First-principles data

crystal, system, theory, remark, result
H/AlN(000-1), "neutral B atom on Al's site, 0.75 ML H coverage, 1.00 nm² surface cell", r²SCAN+rVV10, this method missed its lab check, "segregation energy from the sixth atomic layer to the second atomic layer, negative if favourable -0.90 eV; E(layer 4) − E(layer 6) -0.07 eV"
Cl-passivated Si(110), "neutral S atom on Si's site, lateral cell area of 1.25 nm²", RPBE//r²SCAN+rVV10, r2SCAN+rVV10 missed its lab check; includes a rearrangement of the surface; includes the strain of a crowded layer, "segregation energy from the sixth atomic layer to the second atomic layer, negative if favourable -0.31 eV; E(layer 4) − E(layer 6) -0.04 eV; surface segregation energy from the sixth layer, with the Cl at the top-layer site going to ½ Cl2 gas (negative if favored) -0.87 eV"